Simulation summary

| Crystal | System | Theory | Remark | ¹¹⁵In isotropic hyperfine coupling constant [MHz] | A_min(¹¹⁵In) (hyperfine principal value of smallest magnitude) [MHz] | ¹¹⁵In A-tensor principal value (middle by absolute value) [MHz] | Principal hyperfine parameter Aii of ¹¹⁵In (largest in magnitude) [MHz] |
|---|---|---|---|---|---|---|---|
| InGaZnO4 quenched into the amorphous state at 270 K ps⁻¹ | In atom (neighbours O at 2.07, 2.09, 2.09 and 2.10 Å; nearest metal Ga at 3.17 Å; 2.27 Å from the defect) at an O vacancy (charge +1; the missing O was bonded to 2 In and 1 Ga; nearest metals Ga at 2.0 Å, In at 2.3 Å, In at 2.6 Å, Zn at 2.8 Å and In at 3.1 Å) | DFT (r2SCAN) | not checked against measurements; a learned potential made the glass; this method's Ga and In couplings were 30 to 70% too small in two measured radicals; the isotropic part lacks core polarization; this form is never the stable one in HSE06 | 971 | 931 | 934 | 1048 |